Calculated properties

[r²SCAN] HgCdSTe [R3m], +2% biaxial strain in the (0001) plane: lowest q = 0 optical phonon frequency ν_opt (minus sign if imaginary) = 19.43 cm-1
[PET-OMat-S+D3(BJ) (machine-learned potential)] RhMnTiGe [F-43m]: lowest q = 0 optical phonon frequency ν_opt (minus sign if imaginary) = 223.0 cm-1
[GGA-PBEsol] Mo3Nb7 [C2/m]: lowest q = 0 optical phonon frequency ν_opt (minus sign if imaginary) = 124.6 cm-1
[HSE06+D3(BJ)] C5H3At2N [Fmm2]: lowest q = 0 optical phonon frequency ν_opt (minus sign if imaginary) = 27.95 cm-1